crystal & space group & case & functional & remark & result \\
\hline
Aurivillius-phase SrBi2Ta2O9 & Cmc21 & Ag on Bi's site & r2SCAN with HSE06 band edges & a further charge may be stable & highest stable charge 3 e; lowest stable charge -2 e \\
AlAs & - & vacancy-assisted diffusion of substitutional nitrogen on arsenic sites, path: the lowest for long-range travel, charge -1 & HSE06 & not checked against measurements & lowest principal value of the saddle's elastic dipole less the ground state's orientation average (positive if it expands the crystal) -11.3 eV; middle principal value of the saddle's elastic dipole less the ground state's orientation average (positive if it expands the crystal) -1.3 eV; highest principal value of the saddle's elastic dipole less the ground state's orientation average (positive if it expands the crystal) 13.1 eV \\
BAs & F-43m & in compression along [111], other stresses relaxed & RPBE & - & true compressive stress (at 0.8% compressive strain) 2.50 GPa; true compressive stress (at 2% compressive strain) 6.42 GPa; true compressive stress (at 4% compressive strain) 13.4 GPa; true compressive stress (at 6% compressive strain) 20.8 GPa; true compressive stress (at 8% compressive strain) 28.7 GPa; true compressive stress (at 10% compressive strain) 36.9 GPa \\
Si(100)-(2×1) with two F atoms per dimer, one at each end & - & surface Si atom (bonded to 3 Si, and to Si of the adsorbate; 1.5 Å below the adsorbate-free surface's top heavy atom) beside reacted Si2H6 (split into H4Si (with no bond to the surface) and FH2Si (with F from the slab, on Si)), coverage 0.85 per nm² & r2SCAN on r2SCAN+rVV10 geometries & other products may be lower & Bader charge of Si (ground state) -0.03 e; Bader charge of Si (with the core hole, counting its charge) -1.48 e \\
Zr substitutional at the Se site of freestanding single-layer 2H-WSe2 & - & - & HSE06 & not checked against measurements & formation energy when neutral (from hcp Zr and solid Se) 2.52 eV \\
a shorted capacitor of tetragonal (P4mm) PbTiO3 (001) between Pt(001) electrodes & - & 17 cation planes thick, ending in TiO2, fcc Pt strained to fit the film, abrupt single-domain model, with Al in place of all the outermost cations at its top interface, polarized toward the top interface & LDA on r2SCAN+rVV10 geometries & not checked against measurements; carriers spilled into the film in r2SCAN+rVV10, so barriers and fields reflect a pinned band edge, not the interface & out-of-plane electric field in the film (negative if it opposes the polarization) -2.2 MV/cm \\
amorphous In-Ga-O with In:Ga = 1:5 & - & O atom (bonded to 3 Ga; 2.31 Å from the defect) at an O vacancy (charge +2; the missing O was bonded to 4 Ga; nearest metals Ga at 2.1 Å, Ga at 2.3 Å, Ga at 2.4 Å, Ga at 2.7 Å and Ga at 3.1 Å) & r2SCAN & not checked against measurements; a learned potential made the glass; includes a lasting rearrangement of the glass; without the cell's charged background, about 0.2 eV higher per unit of positive charge; with the core hole its sign may differ & initial-state O 1s binding-energy shift (relative to its element's mean in the defect-free film) 0.88 eV; initial-state O 1s binding-energy shift (relative to the same atom without the defect) 0.74 eV \\
amorphous In2O3 (a-In2O3) & - & O atom (bonded to 4 In; 3.40 Å from the defect) at an O vacancy (charge +2; the missing O was bonded to 4 In; nearest metals In at 2.5 Å, In at 2.5 Å, In at 2.5 Å, In at 2.7 Å and In at 3.5 Å) & HSE06 on r2SCAN geometries & such values missed their lab check; a learned potential made the glass & quadrupole coupling C_Q of ¹⁷O -0.79 MHz \\
lone V atom on otherwise adsorbate-free θ-TaN(0001) with Ta as the outermost layer & - & - & rev-vdW-DF2 & - & distance to the nearest Ta atom (at its lowest site) 2.65 Å; height above the clean surface's outermost atom (at its lowest site) 2.00 Å; Bader charge (at its lowest site) 0.07 e; magnitude of its Hirshfeld spin moment (at its lowest site) 2.44 μB \\
suspended 6-cation-layer-thick TiO2 membrane cut parallel to the (101) plane of anatase (I41/amd) & - & 2×1 cell, bare, doped with 1 Be for Ti and 1 O vacancy per 39 Å² cell, dopants in the middle layers & one-shot HSE06 on r2SCAN+rVV10 orbitals and geometries & not checked against measurements; the k-mesh can miss a band edge & ionisation energy (face with the higher vacuum level) 8.50 eV; ionisation energy (face with the lower vacuum level) 8.33 eV \\
wurtzite GaN with Ca on 25% of the cation sites and Nb on 12.5% of the cation sites & - & stress-free, one quasi-random Ga30Ca12Nb6N48 cell & r2SCAN+rVV10 & - & mean Bader charge of Ga 1.62 e; mean Bader charge of Nb 2.33 e; mean Bader charge of Ca 1.45 e; mean Bader charge of N -1.66 e \\
ZnO & - & Ag(Zn)-N(O) complex, charge +1, spin 1/2, about Cs symmetry, nucleus: O with 1 N at 1.27 Å and 2 Zn at 2.10 Å, 1.27 Å from the atom with the most spin & HSE06 & this charge is never the stable one; the ground state is unsure & net p spin on the atom (in its PAW sphere) 0.302 electrons \\